DFT results

At the r2SCAN+U level, V2O3 (divanadium trioxide) (space group P2_1/c) shows an energy offset ΔE to the next same-spin valence band of 0.00 eV.
According to r2SCAN+rVV10, Cu2MnSnTeSe3 (space group Cm) has an energy offset ΔE to the next same-spin valence band of 0.02 eV.